formula; space group; method; computed band gap [eV]
orthorhombic GaCo5Mn6; Cmmm; DFT-r2SCAN; 0.0